DFT results

Task: estimate the rev-vdW-DF2 result for monoclinic CuTa2S6 (C2/m).
Answer: formation energy -0.81 eV per atom

Q: What does PBE give for trigonal CaCd2As2 (P-3m1)?
A: The formation energy is -0.60 eV per atom.